Calculated properties

formula, space group, case, theory, remark, result
tantalum disilicide, "P6222, #180", "C40 structure, in tension along [2-1-10], other stresses relaxed", DFT-r2SCAN, -, strain energy at 1% tensile strain 1.5 meV/atom; strain energy at 2.5% tensile strain 9.4 meV/atom; strain energy at 5% tensile strain 35.1 meV/atom; strain energy at 7.5% tensile strain 73.9 meV/atom; strain energy at 10% tensile strain 122.8 meV/atom; strain energy at 12.5% tensile strain 179.1 meV/atom
"the aqueous cleavage of the Si-C bond of Si(OH)3-CH2F (a cluster model of a low-k film, as made or after a plasma) by acid hydrolysis with H3O⁺", -, "3 further explicit waters, etchant at 1 mol/L, an alternative to the lowest path found, associative path", ωB97M-V/SMD//B3LYP-D4, "this method missed its lab check; probably too high, as the hydronium must stay beside the bond", Gibbs free energy of activation ΔG‡ at 25 °C for the greatest climb from the reactants or any previously reached minimum 193.2 kJ/mol
aqueous-phase scission of the zinc–sulfur bond in Zn(OH)(H2O)2-SH (a molecular model for ZnS) by H3PO4, -, "3 further explicit waters, etchant at 1 mol/L, a path on which the metal first binds the new group", LC-ωPBE-D3(BJ)/SMD//B3LYP-D4, "this method missed its lab check; the metal has fewer neighbors than in many solids, so may react far more easily than its film; the metal may hold too few waters; ωB97M-V's barriers on metals are below measured ones", Gibbs free energy of activation ΔG‡ at 25 °C for the greatest climb from the reactants or any previously reached minimum 58.9 kJ/mol; common logarithm of the transition-state theory (TST) rate per bond per second in 1 molar etchant at 25 °C 2.5
amorphous In-Ga-O with In:Ga = 1:5, -, "O atom (bonded to 1 In and 2 Ga; 3.62 Å from the defect) at an O vacancy holding two H (charge 0; as two H on metals; the missing O was bonded to 3 Ga; nearest metals Ga at 1.9 Å, Ga at 1.9 Å, Ga at 2.1 Å, Ga at 3.1 Å and Ga at 3.6 Å)", LAK on r2SCAN geometries, such values missed their lab check; a learned potential made the glass, NQCC C_Q for ¹⁷O 5.85 MHz
an antiparallel bilayer of GaSe-type AlSe in AbbA CbbC stacking, -, "sites lettered from the bottom, anions in capitals", rev-vdW-DF2, not checked against measurements, interlayer shear phonon frequency with the layers treated as rigid 15.1 1/cm; interlayer breathing mode of rigid layers 29.0 1/cm
gaseous Ge(NCO)4, -, name: tetrakis(isocyanato)germane, binary-encounter-Bethe (BEB) theory on Hartree-Fock orbitals with an ωB97M-V threshold, this method missed its lab check, maximum total ionisation cross section by electron impact 17.3 Å²
the reaction MoOF4* + Si* → MoOF3* + SiF* on Mo(110) precovered with 10.7 Si per nm², -, 1.12 nm² cell, harmonic transition-state theory on r2SCAN+rVV10//rev-vdW-DF2, "the same calculation in rev-vdW-DF2 missed its lab check on clean surfaces' barriers; an adsorbed state may be short-lived; a lower path, on which other bonds change too, may exist; the barrier may be too low, as DFT didn't follow the whole path; DFT didn't follow the whole path; may be too fast, as any rise to the separated fragments isn't counted", "lg(kf/s⁻¹) at 200 °C, site-normalised, unit coverages 3.9; lg(kf/s⁻¹) at 300 °C, site-normalised, unit coverages 5.4; lg(kf/s⁻¹) at 400 °C, site-normalised, unit coverages 6.4"
"free-standing monolayer 1H-MoS2 at 4% biaxial tension with two S vacancies, one in each face and as close as possible, plus one adsorbed Pd atom", -, -, RPBE on r2SCAN+rVV10 geometries, the same calculation in r2SCAN+rVV10 missed its lab check, "adsorption energy at the most stable site, relative to the isolated atom (positive = bound) 3.36 eV; saddle-point energy for passing through, measured from the free-atom limit -1.63 eV; energy at the most stable site relative to an adatom on the pristine sheet -1.59 eV; energy relative to an adatom on the pristine sheet at the transition state for passing through 0.14 eV"
thallium-doped P6₃mc ZnO with 1.39% substitution on the zinc sublattice (5.9×10²⁰ dopant atoms/cm³), -, "periodic array of neutral dopants, at the undoped r2SCAN lattice, no spin-orbit coupling", DFT-r2SCAN, not checked against measurements; its carriers are neither clearly free nor bound; the conduction band edge is ill-defined, "energy shift upon doping of the lowest majority-spin level of the split conduction band minimum -0.337 eV; spectral weight of the lowest level arising from conduction-band-edge splitting in the majority-spin channel 74 %; shift of the second-lowest majority-spin component of the split CBM relative to the undoped CBM 0.699 eV; SW of the second-lowest conduction-band-edge sublevel, majority spin 25 %"
amorphous In-Zn-O with In:Zn = 2:1, -, "O atom (bonded to 4 In at 2.11 to 2.24 Å) (the lower in coupling of 2 such), defect-free, quenched sample 7", r2SCAN with semicore states, such values missed their lab check; a learned potential made the glass, NQCC C_Q for ¹⁷O 1.51 MHz
heavily doped GaSb (F-43m) with 1.56% substitution of Sb by C ([C] = 2.7×10²⁰ cm⁻³), -, "periodic array of neutral dopants, at the undoped r2SCAN+rVV10 lattice, no spin-orbit coupling", LAK on r2SCAN geometries, the same calculation in HSE06 missed its lab check, "calculated shift in band-gap energy when the undoped host is given as many holes, balanced by a uniform negative background charge -0.003 eV; blue shift of the absorption edge of the undoped host at the same hole concentration in jellium 0.317 eV; m*h,opt of the undoped host at matched carrier density with jellium compensation 0.311 mₑ; bare plasma energy of the undoped host with the same number of holes in jellium 1.10 eV"
amorphous Ga-Zn-O with Ga:Zn = 1:2, -, "O atom (bonded to 2 Ga and 1 Zn at 1.81 to 1.96 Å), defect-free, quenched sample 3", LAK on r2SCAN geometries, such values missed their lab check; a learned potential made the glass, NQCC C_Q for ¹⁷O 5.38 MHz
zinc-blende silicon carbide, -, Na_Si defect, DFT-HSE06, -, (+/0) defect level above the top of the valence band 0.45 eV; donor ionization energy (+/0) 1.78 eV
an O vacancy holding one H in amorphous In-Hf-Zn oxide (In:Hf:Zn = 3:1:2), -, "charge 0, with H bonded to In at 1.94 Å, In at 1.97 Å, and 2.72 Å from the nearest O", DFT-r2SCAN, a learned potential made the glass, net Bader charge of H -0.51 e
fluorinated (001)-oriented m-HfO2 slab with 7.6 bridge-bonded F atoms per nm², -, "O atom (bonded to C, and to Hf of the surface) of intact adsorbed acetic acid, coverage 0.95 per nm²", PBEsol ΔSCF on r2SCAN+rVV10 geometries, "not checked against measurements; one of several forms of this termination; the surface is metastable, as it has a lower form", O 1s core-level shift (CLS) from the line of O bound to C in gas-phase AcOH 0.15 eV
conversion of adsorbed CH3CH(CH3)OH to adsorbed CH3CH(CH3)O plus adsorbed hydrogen on Ru(0001) covered beforehand by 1.3 DMBD per nm², -, "1.59 nm² cell, dmbd: 2,3-dimethylbutadiene", r2SCAN+rVV10//rev-vdW-DF2, the same calculation in rev-vdW-DF2 missed its lab check on clean surfaces' barriers; any barrier to entering the layer is left out, ETS − E(gas-phase reactant) -0.39 eV
monoclinic ZrO2, P21/c, "C on O's site next to Ga on Zr's site, charge +3, at a 3-fold site of O, C1 symmetry, local vibrational mode: the 3rd highest of 3, mainly a stretch of Ga-C", DFT-r2SCAN, may lie within the host's longitudinal optical band, fraction of the mode's kinetic energy on an O atom 1.27 Å from the defect's C (larger fraction of 2 such atoms) 0.38; fraction of the mode's kinetic energy on an O atom 1.27 Å from the defect's C (smaller fraction of 2 such atoms) 0.31; fraction of the mode's kinetic energy localized on the defect's C atom 0.27; kinetic energy distribution (KED) fraction for one gallium atom 1.92 Å from the defect's carbon 0.02
interstitial F in amorphous In-Ga-Zn oxide (In:Ga:Zn = 1:3:6), -, mean over sites, HSE06 + transition-state theory with r2SCAN prefactors, "a learned potential made the glass; not checked against measurements; a lower hop is often missed; one hop doesn't show how mobile it is; leaves out hops that are too fast for the theory, which lowers the mean", "log10 Γ for the lowest-barrier hop of F to another site, Γ in s⁻¹, q = -1, 100 °C 1.3; log10 Γ for the lowest-barrier hop of F to another site, Γ in s⁻¹, q = -1, 250 °C 4.7; log10 Γ for the lowest-barrier hop of F to another site, Γ in s⁻¹, q = -1, 400 °C 6.5"
Ga interstitial near the amorphous Al2O3/amorphous InGaZn4O7 interface, -, "4.7 Å into the amorphous Al2O3 from interface 1, bonded to 5 O at charge +3, bonded to 1 Al + 2 O at charge +1", DFT-r2SCAN, one site in one model; not converged with the cell's size; the same calculation in HSE06 missed its lab check, "effective correlation energy U (negative for negative-U behavior), charge state +2 -1.23 eV"
cubic Y2O3, Ia-3, "Al on Y's site next to interstitial H, charge +2, spin 1/2, on the Y site with 6 O at a mean 2.28 Å, about C1 symmetry, nucleus: O with 3 Y at 2.25 to 2.35 Å, with the most spin", DD-PBE0 on HSE06 geometries, -, isotropic ¹⁷O HFCC -43.6 MHz; electron–nuclear dipolar coupling constant T for ¹⁷O (A∥ = A_iso + 2T) -125 MHz; ¹⁷O quadrupole coupling constant -15.1 MHz; net unpaired spin inside the atomic Voronoi polyhedron 0.853 electrons
gas-phase dissociative electron attachment e⁻ + CoCp(PF3) → CoCp⁻ + PF3, -, -, r2SCAN-D4//ωB97X-D3(BJ), not checked against measurements; a structure keeps a stray imaginary mode, thermochemical onset at 0 K 1.31 eV
ZB gallium arsenide, -, "Ga_As-N_As, charge 0, Cs symmetry, local vibrational mode: the highest of 3", DFT-r2SCAN, the ground state's spin is unsure; a nearby empty level may soften the modes too much; another spin is lower in r2SCAN, "harmonic vibrational wavenumber 478 1/cm; ω_harm (64-site cell, 1 k-point) 450 1/cm; harmonic wavenumber after ¹⁴N → ¹⁵N isotopic substitution at the defect N atom 463 1/cm"
(111)-oriented bixbyite In2O3 with a bare surface, -, "surface In atom (bonded to 5 O, and to Cl of the adsorbate; 0.9 Å below the adsorbate-free surface's top heavy atom) beside intact adsorbed HfCl4, coverage 0.56 per nm²", PBEsol ΔSCF on r2SCAN+rVV10 geometries, "its lab check passed, but had no case like this; partly dissociated, with a bond stretched by over 18%; at best metastable, as a reacted form is lower", ΔBE(In 3d5/2) vs. the substrate peak 0.20 eV
"β-Si3N4(10-10) (4.5 NH2 nm⁻², 4.5 NH nm⁻²) covered with 6.0 nm⁻² of adsorbed HCl", -, 1.32 nm² cell, HSE06//r2SCAN+rVV10, -, highest occupied state of the slab's upper half relative to the vacuum level -6.25 eV; E_LUMO − E_vac for the upper half of the slab -0.96 eV
wurtzite GaN, P63mc, "Li on Ga's site next to interstitial H, charge +1, spin 1, about Cs symmetry, nucleus: Ga with 4 N at 1.93 to 1.95 Å, 1.95 Å from the atom with the most spin, mean of 2 alike, the lower in isotropic coupling's size of 2 such", r2SCAN on HSE06 geometries, -, e²qQ/h for ⁶⁹Ga 10.6 MHz; net unpaired spin inside the atomic Voronoi polyhedron -0.007 electrons
gaseous BCl2(dmp), -, name: dichloro(3-dimethylaminopropyl)borane, CCSD(T)//ωB97X-D3(BJ), not checked against measurements, vertical ionization energy 9.81 eV; adiabatic ionization energy 8.86 eV
W(110) (clean surface), -, "surface W atom (bonded to 10 W, and to C and Cu of the adsorbate; level with the adsorbate-free surface's top heavy atom) beside the adsorbed product of the step Cu(acac)2 → Cu(acac)* + acac*, coverage 0.88 per nm²", PBEsol ΔSCF on r2SCAN+rVV10 geometries, "its lab check passed, but had no case like this; the product may have lower forms", "W 4f7/2 core-level binding energy (CLBE, Fermi-level reference, aligned to one measured peak) 31.21 eV; ΔBE(W 4f7/2) vs. the substrate peak -0.18 eV"
GeSe2 glass, -, "reaction Se-Se + HCl → Se-Cl + H-Se of one molecule with one Se-Se bond, at one 2.34 Å bond picked for a low transition state and for a low product, with the attacked Se bonded to 1 Se and 1 Ge, and the leaving Se to 1 Se and 1 Ge at an angle of 101° to the bond", transition-state theory on r2SCAN+rVV10, not checked against measurements; a learned potential made the glass; other bonds change too; the highest of 2 saddles; the attacked bond doesn't fully break; no tunnelling or back reaction, "common logarithm of the preexponential factor A in s⁻¹ (T = 25 °C, zero-point contribution included) 13.5; log10 of the first-order rate constant in s⁻¹ at 400 °C for a molecule adjacent to the bond 2.7; common logarithm of the preexponential factor A in s⁻¹ (T = 400 °C, zero-point contribution included) 13.1; log10 of the first-order rate constant in s⁻¹ at 900 °C for a molecule adjacent to the bond 7.0; common logarithm of the preexponential factor A in s⁻¹ (T = 900 °C, zero-point contribution included) 13.0"
W on an Al site at the Σ7 (321)[-111] symmetric tilt grain boundary of CsCl-structured RuAl, -, one solute atom per 1.00 nm², DFT-r2SCAN, not checked against measurements; the host has moments that may be an artifact, "change in ideal work of separation per segregant atom, Rice-Wang thermodynamic model, segregant at its most favourable site on either fracture surface (negative if embrittling) -0.14 eV; change in the Griffith work of interfacial separation due to the solute (most stable site on either fracture surface) -0.02 J/m2; surface segregation energy from a substitutional site in bulk RuAl, solute at its most stable site on either fracture surface (negative if bound) 0.06 eV"
α-AlF3(01-12) carrying one AlF3 adspecies, -, "reaction Al* + 3 F* + 3 iPrOH(g) → Al(OiPr)3(g) + 3 HF(g) at the added Al atom (originally bonded to 5 F), 1.92 nm² cell", RPBE//r2SCAN+rVV10, r2SCAN+rVV10 missed its lab check on which materials etch, overall reaction energy per atom removed 3.57 eV
amorphous Ga-Zn oxide (Ga:Zn = 1:1), -, "Ga atom (bonded to 4 O at 1.82 to 1.92 Å), defect-free, quenched sample 6", LAK on r2SCAN geometries, such values missed their lab check; a learned potential made the glass, ⁷¹Ga quadrupole coupling constant (C_Q) -18.1 MHz
amorphous In-Ga-Zn oxide (In:Ga:Zn = 10:1:1), -, "O atom (neighbours Zn at 1.92 Å (which has 5 O), In at 2.08 Å (5 O), In at 2.33 Å (6 O), In at 2.34 Å (3 O); 3.54 Å from the defect) at an O vacancy with one H 2.1 Å away (charge -1; as H on metal; the missing O was bonded to 3 In and 1 Zn; the metals nearest to the vacant site are In at 1.6 Å, In at 1.8 Å, Zn at 2.4 Å, In at 2.8 Å and In at 3.5 Å)", DFT-r2SCAN, "such values missed their lab check; a learned potential made the glass; it may ionize in a larger cell; metals trap two of the electrons, and in HSE06 such forms are almost never as stable as charge +1", NQCC C_Q for ¹⁷O 2.04 MHz; electric-field-gradient (EFG) asymmetry η 0.34